BaWN3 [P21/c]
functional: G0W0 from r²SCAN (with r²SCAN's spin-orbit coupling added)
calculated minimum direct band gap (G0W0+SOC): 2.34 eV
calculated minimum direct gap minus fundamental gap from G0W0 with spin-orbit coupling: 0.05 eV

ordered Cd₀.₅Zn₀.₅Te [I-42d]
functional: G0W0 from r²SCAN (with r²SCAN's spin-orbit coupling added)
calculated minimum direct band gap (G0W0+SOC): 1.79 eV
calculated minimum direct gap minus fundamental gap from G0W0 with spin-orbit coupling: 0.00 eV